When V_N^× in Mn2FeCr5N8 in P4/mmm is calculated with r²SCAN, the change in total supercell magnetisation on introducing a vacancy is 1.96 μ_B.